| formula | case | functional | remark | Arrhenius activation energy of the reaction from the adsorbed state (250 °C) [eV] | log10 of the rate constant of the reaction from the adsorbed state in s⁻¹ (250 °C) | log10 of the reverse rate constant in s⁻¹ (250 °C) | log10 of the reaction probability per collision (250 °C) |
|---|---|---|---|---|---|---|---|
| amorphous SiO2 with 4.1 OH/nm² | reaction [C4H10O2Si]H* + RuO4 → [C4H10O2Si]ORuO2(OH)* at a full inhibitor layer of butyltrihydroxysilane (bound by Si(nBu)(OH)3 + H* → SiC4H11O2* + H2O; 2.8 per nm²), less one molecule per cell,, 1.45 nm² surface unit cell, gas-phase pressure of 10 Pa | transition-state theory on optB88-vdW//r²SCAN+rVV10 | not checked against measurements; an unconfirmed saddle; one patch of a glass that a learned potential made; the slab has a lower form; with estimated vibrations | 1.05 | 1.5 | -3.5 | -7.9 |